Computed values

| compound | space group | case | theory | remark | result |
|---|---|---|---|---|---|
| wurtzite gallium nitride | - | Ti interstitial (Tiᵢ), net charge +4 e | r2SCAN | such values missed their lab check | initial-state N 1s BE shift vs. pristine bulk (one atom, 1.8 Å from defect center) 2.37 eV; ΔEB(N 1s) relative to the perfect crystal (initial state, mean of 2 atoms 2.0 Å from the defect centre) 2.51 eV; ΔEB(N 1s) relative to the perfect crystal (initial state, mean of 2 atoms 2.3 Å from the defect centre) 2.26 eV; initial-state N 1s BE shift vs. pristine bulk (one atom, 2.7 Å from defect center) 1.93 eV; initial-state N 1s BE shift vs. pristine bulk (one atom, 3.7 Å from defect center) 1.40 eV |
| wurtzite AlN | P63mc | Ca on Al's site next to Hf on Al's site, charge 0 | r2SCAN | such values missed their lab check | initial-state N 1s BE shift vs. pristine bulk (one atom, 4.3 Å from defect center) 0.70 eV |
| c-boron nitride | - | C-C pair (CB–CN), net charge 0 e | r2SCAN | such values missed their lab check | ΔEB(N 1s) relative to the perfect crystal (initial state, mean of 3 atoms 1.9 Å from the defect centre) 1.06 eV; ΔEB(N 1s) relative to the perfect crystal (initial state, mean of 2 atoms 3.2 Å from the defect centre) -0.20 eV |